[r2SCAN+rVV10] a-InGaZnO4 surface, OH coverage 6.9 nm⁻², reaction O-MoO2Cl* + H2O → O-MoO2(OH)* + HCl (co-reactant's ligand exchange; following O-H* + MoO2Cl2 → O-MoO2Cl* + HCl; the grafted Mo is bonded to one O and one OH of the surface), 1.16 nm² cell (remark: this method missed its lab check on barriers; a higher saddle may lie on the way; no saddle was found; one patch of a glass that a learned potential made; the barrier may be largely the molecule's release from another site): activation energy from the adsorbed state = 1.52 eV
[HSE06] α-quartz SiO2, N_{i} center, net spin 0 μB at charge -1 and 1 μB at charge -2, in a metastable form at charge -1 (remark: one charge is never the lowest (negative U)): ΔQ in the one-dimensional configuration coordinate diagram (-1/-2) = 6.35 amu^½ Å, largest shift in atomic position between the relaxed -1 and -2 charge states = 0.78 Å
[transition-state theory on HSE06-D3(BJ)//r2SCAN+rVV10] amorphous HfO2 with 6.7 OH per nm², H2 adsorbed on a full inhibitor layer of butanethiol (bound by BuSH + OH* → C4H9S* + H2O; 3.3 per nm²), 1.19 nm² cell, gas at 10 Pa (remark: r2SCAN+rVV10 missed its lab check on layers' densities and losses; one patch of a glass that a learned potential made): log10 of the fractional coverage of physisorbed or chemisorbed intact molecules in equilibrium with the gas at 250 °C, not counting reactions = -8.2
[rev-vdW-DF2//r2SCAN+rVV10] Ru(0001) (clean surface), reaction Hf(NMe2)4 → C8H23HfN4* + H* (by C-H scission; Hf(NMe2)4 = tetrakis(dimethylamido)hafnium) at a full inhibitor layer of ethanethiol (bound by EtSH → C2H5S* + ½ H2; 6.3 per nm²), 1.57 nm² cell (remark: not checked against measurements; a product has no bond to the surface, and might desorb): ΔEr for forming the adsorbed products from the non-interacting reactants = 0.84 eV
[r2SCAN+rVV10 + harmonic transition-state theory on rescaled r2SCAN geometries and vibrations] Ir (space group Fm-3m), S_{i} migration (remark: not checked against measurements; the small cell strains the interstitial, raising its energy; the small cell strains the saddle, raising its energy; most of the impurity would be trapped at vacancies, so a measured diffusivity would be lower): common logarithm of the diffusion constant in m² s⁻¹ at 100 °C = -31.9, common logarithm of the diffusion constant in m² s⁻¹ at 400 °C = -20.5, common logarithm of the diffusion constant in m² s⁻¹ at 800 °C = -15.1, Arrhenius activation energy Ea of diffusion at 400 °C = 1.91 eV, base-10 logarithm of the Arrhenius prefactor for diffusion in m²/s at 400 °C = -6.2